First-principles data

According to HSE06 ΔSCF on r²SCAN+rVV10 geometries, a Cl atom (bonded to Hf of the surface) of intact adsorbed SOCl2 on hydroxylated monoclinic HfO2(-111), with 2.3 terminal OH and 2.3 bridging OH per nm² (coverage 0.76 per nm²) (remark: not checked against measurements; partly dissociated, with a bond stretched by over 18%; at best metastable, as a reacted form is lower) has a ΔBE(Cl 2p3/2) vs. Cl bonded to S in SOCl2(g) of -3.31 eV.